- InAlP2 (P-4m2) with Ge on 3.12% of the Al sites (3.4×10²⁰ cm⁻³), ordered alloy, periodic array of neutral dopants, at the undoped r2SCAN lattice, no spin-orbit coupling: LAK on r²SCAN geometries (remark: not checked against measurements) calculated mean energy of the majority-spin Ge s level in the gap relative to the VBM 1.76 eV, calculated E_min − E_VBM of the majority-spin Ge s in-gap band 1.54 eV, calculated upper edge of the majority-spin Ge s in-gap level relative to the VBM 1.82 eV, occupation of the majority-spin Ge s level in the band gap 99 %, localisation on Ge of the majority-spin Ge s defect level in the gap 29 %